{"compound": "Y2CS", "space_group": "R-3m", "method": "DFT-r2SCAN", "formation energy [eV per atom]": -1.5}
{"compound": "Ti5ON4", "space_group": "I4/m", "method": "DFT-r2SCAN", "volume [Å³ per atom]": 10}
{"compound": "Ga4Cu4Hf3", "space_group": "Immm", "system": "(015)-oriented surface", "method": "DFT-r2SCAN", "surface energy [J/m²]": 1.8}
{"compound": "MoW", "space_group": "Fd-3m", "method": "DFT-r2SCAN", "volume [Å³ per atom]": 16}
{"compound": "HfSr2S4", "space_group": "Pbam", "method": "TASK", "computed band gap [eV]": 2.6}
{"compound": "double perovskite ScBa2SbO6", "method": "DFT-r2SCAN", "lattice thermal conductivity in r2SCAN at 300 K in the best direction [W/(m K)]": 8.98}
{"compound": "TaNa2RbO4", "space_group": "I-42m", "method": "DFT-r2SCAN", "lattice thermal conductivity in its best direction at 300 K by the Boltzmann equation in r2SCAN [W/(m K)]": 3.15}
{"compound": "monoclinic GaTe", "space_group": "C2/m", "experiment": "band gap 1.69 eV (298 K)", "method": "DFT-HSE06", "computed least direct gap [eV]": 1.70}
{"compound": "Sc3AsTe3", "space_group": "I4_132", "method": "DFT-HSE06", "net magnetic moment [μB per atom]": 0.0}
{"compound": "BeZnSi2N4", "space_group": "I-4", "method": "DFT-r2SCAN", "volume [Å³ per atom]": 9}
{"compound": "LuYO2(O2)", "space_group": "Cm", "method": "DFT-HSE06", "computed band gap [eV]": 5.8}
{"compound": "Al2TeS2", "space_group": "I4_1md", "method": "DD-RSH-CAM with spin-orbit coupling", "computed excess of the least direct gap over the band gap by DD-RSH-CAM [eV]": 0.04}
{"compound": "Be3Mo", "space_group": "R-3m", "method": "DFT-r2SCAN", "spin polarisation of the current, negative for the minority spin [%]": 0.00, "lowest plasma frequency of any direction [eV]": 3.21, "highest plasma frequency of any direction [eV]": 4.00, "resistivity times mean free path [10⁻¹⁶ Ω m²]": 19.4, "resistivity times mean free path, along the best axis [10⁻¹⁶ Ω m²]": 17.5, "resistivity times mean free path, along the worst axis [10⁻¹⁶ Ω m²]": 24.8}
{"compound": "InAgGeSe4", "space_group": "I-4", "method": "DFT-r2SCAN", "shear modulus [GPa]": 17, "Young's modulus [GPa]": 44}
{"compound": "Al4SiC4", "space_group": "Pnma", "system": "temperature: 900, bands: hse06, carriers: holes, doping: 19", "method": "derived from AMSET without the carriers' screening of phonons (r2SCAN's bands fitted to HSE06's, with spin-orbit coupling), and from the phonons' Boltzmann equation (r2SCAN+rVV10)", "peak figure of merit with holes at 900 K for the lattice scaled from 300 K": 0.143}
{"compound": "YSb3S6", "space_group": "P2_1/m", "method": "AMSET without the carriers' screening of phonons (r2SCAN's bands fitted to HSE06's, with spin-orbit coupling)", "share of polar phonons in the pure crystal's scattering of electrons at 600 K [%]": 98, "ratio of the best axis's peak power factor with electrons at 600 K by AMSET to the worst axis's at that doping": 13.3, "peak power factor with electrons at 600 K by AMSET along the best axis [μW/(cm K²)]": 6.1, "conductivity with 10¹⁹ electrons per cm³ at 600 K by AMSET [S/cm]": 13, "mobility with 10¹⁹ electrons per cm³ at 600 K by AMSET [cm²/(V s)]": 8}